First-principles data

When the gas-phase reaction V(NtBu)(OEt)3 → V(NtBu)(OEt)2 + OEt is calculated with ωB97M-V//PBE0-D3(BJ) (remark: not checked against measurements; unsure, as CCSD(T) disagrees), the enthalpy of bond dissociation at 298 K is 332.4 kJ/mol, the Gibbs energy change on reaction at 298 K and 1 bar is 264 kJ/mol, the Gibbs energy change on reaction at 500 K and 1 bar is 216 kJ/mol and the Gibbs energy change on reaction at 700 K and 1 bar is 169 kJ/mol.
We ran ωB97M(2)//PBE0-D3(BJ) on the gas-phase reaction Zn(tfac)2 → Zn(tfac) + tfac (tfac: trifluoroacetylacetonato) (remark: not checked against measurements) and found that its enthalpy of bond dissociation at 298 K is 428.5 kJ/mol.
When the gas-phase reaction ReCp(CO)2(PF3) → ReCp(CO)2 + PF3 is calculated with CCSD(T)//PBE0-D3(BJ) (remark: not checked against measurements), the enthalpy of bond dissociation at 298 K is 282.5 kJ/mol.
When the gas-phase reaction RuH2(CO)4 → RuH(CO)4 + H is calculated with r2SCAN-D4//PBE0-D3(BJ) (remark: not checked against measurements), the enthalpy of bond dissociation at 298 K is 293.5 kJ/mol.
We ran PBE0-D3(BJ) on the gas-phase reaction WCl5I → WCl5 + I (remark: spin-orbit coupling is treated only roughly) and found that its enthalpy of bond dissociation at 298 K is 75.6 kJ/mol and its entropy change of the reaction at 298 K and 1 bar is 140 J/(mol K).
We ran ωB97M-V//PBE0-D3(BJ) on the gas-phase reaction ZnMeF → ZnF + Me (remark: this method missed its lab check) and found that its enthalpy of bond dissociation at 298 K is 322.0 kJ/mol, its Gibbs energy change on reaction at 298 K and 1 bar is 277 kJ/mol, its Gibbs energy change on reaction at 500 K and 1 bar is 247 kJ/mol and its Gibbs energy change on reaction at 700 K and 1 bar is 216 kJ/mol.
We ran ωB97M(2)//PBE0-D3(BJ) on the gas-phase reaction Ti(OEt)4 → Ti(OEt)3 + OEt (remark: not checked against measurements) and found that its enthalpy of bond dissociation at 298 K is 396.0 kJ/mol.
When the gas-phase reaction HfCp(NEt2)3 → HfCp(NEt2)2 + NEt2 is calculated with ωB97M(2)//PBE0-D3(BJ) (remark: not checked against measurements), the enthalpy of bond dissociation at 298 K is 379.1 kJ/mol.